Calculated properties

freestanding (101)-oriented HfO2 thin film 8 cation layers thick, cut from the ferroelectric orthorhombic Pca2_1 phase, polar c axis, 1 O replaced by N on the positive surface and as many H⁺ adsorbed on the negative surface per 36 Å² cell by one-shot HSE06 on r²SCAN+rVV10 orbitals and geometries (remark: not checked against measurements; sensitive to the arrangement of H; the k-mesh can miss a band edge) → ionization energy at the positive polar face 7.11 eV, ionization potential (IP) of the negative polar face 6.35 eV, χ (P⁺ surface) 2.14 eV, E_vac − E_CBM at the negative polar face 1.38 eV, calculated electronic band gap (counting any surface states) 4.97 eV
silanol-terminated SiO2 (α-cristobalite, (101) face) with 4.9 single ≡Si–OH sites per nm², C atom (in C9H24N3Zr; bonded to 3 H and C; one of 3 alike) of the adsorbed product of the step O-H* + Zr(NEtMe)4 → O-Zr(NEtMe)3* + HNEtMe, coverage 0.61 × 10¹⁴ cm⁻² by PBEsol ΔSCF on r²SCAN+rVV10 geometries (remark: its lab check passed, but had no case like this; the product may have lower forms) → C 1s core-electron binding energy (CEBE) from the adsorbate-free substrate's vacuum level on a scale anchored to one measured line 290.07 eV